First-principles data

Calculations on Sc2Co3Al9 (Cmcm) with r2SCAN yield an interband ε2 (0.5 eV) of 40, an interband ε2 (0.75 eV) of 20, an interband ε2 (1 eV) of 13, an interband ε2 (1.25 eV) of 19, an interband ε2 (1.5 eV) of 20 and an interband ε2 (2 eV) of 24.
With r2SCAN, we obtain for Bi₃O₃S (R3̄, No. 148) an interband ε2 (0.5 eV) of 12, an interband ε2 (0.75 eV) of 9.9, an interband ε2 (1 eV) of 13, an interband ε2 (1.25 eV) of 13, an interband ε2 (1.5 eV) of 6.4 and an interband ε2 (2 eV) of 2.8.
Calculations on TiGeSi (C2/c, No. 15) with r2SCAN yield an interband ε2 (3 eV) of 22 and an interband ε2 (5 eV) of 19.
Calculations on La₂Pt₄CuAs₃ (P4̄m2, No. 115) with r2SCAN yield an interband ε2 (0.5 eV) of 61, an interband ε2 (0.75 eV) of 29, an interband ε2 (1 eV) of 16, an interband ε2 (1.25 eV) of 17, an interband ε2 (1.5 eV) of 15 and an interband ε2 (2 eV) of 16.